Computed values

Calculations on the reaction MoCp(CO)2(NO)(g) + 3 O2(g) → Mo(s) + 3 CO2(g) + HCN(g) + 3 CO(g) + 2 H2(g) with rev-vdW-DF2 (remark: this method missed its lab check, putting depositions too far uphill) yield an electronic reaction energy of -8.91 eV, a reaction free energy with each gas at 1 bar (200 °C) of -12.69 eV, a reaction free energy with each gas at 1 bar (300 °C) of -13.37 eV and a reaction free energy with each gas at 1 bar (400 °C) of -14.05 eV. With RPBE//rev-vdW-DF2, we obtain for the reaction 1/2 [RhCl(CO)2]2(g) + 1/2 H2(g) → Rh(s) + 2 CO(g) + HCl(g) (remark: this method missed its lab check, putting depositions too far uphill) an electronic reaction energy of 1.67 eV, a reaction free energy with each gas at 1 bar (200 °C) of 0.20 eV, a reaction free energy with each gas at 1 bar (300 °C) of -0.08 eV and a reaction free energy with each gas at 1 bar (400 °C) of -0.36 eV. With RPBE//rev-vdW-DF2, we obtain for the reaction Ru(CH2CHCHCH2)(PhEt)(g) + 8 CH3OH(g) → Ru(s) + 8 CO(g) + 12 CH4(g) (PhEt: ethylbenzene) (remark: this method missed its lab check, putting depositions too far uphill) an electronic reaction energy of -3.18 eV, a reaction free energy with each gas at 1 bar (200 °C) of -11.69 eV, a reaction free energy with each gas at 1 bar (300 °C) of -13.21 eV and a reaction free energy with each gas at 1 bar (400 °C) of -14.71 eV.